Calculated properties

Task: estimate the r²SCAN result for the 193Ir Mössbauer spectrum of RhIr2Ga8 [#12].
Answer: QS(Ir) 2.59 mm/s, electric field gradient (EFG) V_zz at iridium nuclei 16.1 ×10²¹ V/m² and EFG asymmetry parameter η at the Ir site 0.53

Q: What does r²SCAN give for the 197Au Mössbauer spectrum of ScPt2Au [I-4m2]?
A: The QS(Au) is 1.50 mm/s, the electric field gradient (EFG) V_zz at gold nuclei is 14.2 ×10²¹ V/m² and the EFG asymmetry parameter η at the Au site is 0.00.

Task: estimate the r²SCAN result for the 193Ir Mössbauer spectrum of IrPt3Sb8 [#148].
Answer: QS(Ir) -0.96 mm/s, electric field gradient (EFG) V_zz at iridium nuclei -6.20 ×10²¹ V/m² and EFG asymmetry parameter η at the Ir site 0.00

Task: estimate the r²SCAN result for the 193Ir Mössbauer spectrum of LaIr3Ga2 [#191].
Answer: QS(Ir) -2.77 mm/s, electric field gradient (EFG) V_zz at iridium nuclei -16.0 ×10²¹ V/m² and EFG asymmetry parameter η at the Ir site 0.87